First-principles data

Task: estimate the r2SCAN+rVV10 result for CoSi(110) (FeSi type) with a Ti(0001) overlayer.
Answer: film–substrate separation 1.48 Å